Simulation summary

Task: estimate the SevenNet-0 (machine-learned potential) result for SnSi5Ge6 [Pmm2].
Answer: elastic Debye temperature 289.4 K

Q: What does HSEsol give for lithium cesium chromate [F-43m] (+1.5% (111) biaxial strain)?
A: The calculated band gap is 4.12 eV.

Task: estimate the PBE result for Cs4BiVCl12 [R-3m].
Answer: density 3.260 g/cm³, mean distance to the nearest neighbour 2.753 Å, lattice constant a 7.617 Å, lattice constant c 37.01 Å and mean distance from the V site to its 6 nearest neighbours 2.303 Å

Task: estimate the r2SCAN+D3(BJ) result for AlB3P4 [Imm2].
Answer: density 2.091 g/cm³, mean distance to the nearest neighbour 1.910 Å, lattice constant a 3.340 Å, lattice constant b 14.61 Å, lattice constant c 5.966 Å and mean distance from the P site to its first shell of neighbours 1.912 Å